Calculated properties

trigonal Sn4Si3Ge in P3m1 / DFT-HSE06 / calculated lowest direct band-gap energy E_dir: 0.772 eV
monoclinic Pd3Si4 in C2/m, ε_biax = +1% in the (001) plane / PET-OMat-S (machine-learned potential) / E(ε) − E(0): 1.658 meV per atom / average in-plane stress (tensile positive): 1.675 GPa
NbAuMg in P63/mmc / DFT-r2SCAN / mean atomic volume: 17.5 Å^3/atom
rhombohedral Hf5C4O in R-3m / SOGGA / mean atomic volume: 12.0 Å^3/atom